| crystal | symmetry | functional | ΔHf [eV/atom] |
|---|---|---|---|
| Ta3W4Nb | Pmm2 | r²SCAN | 0.08 |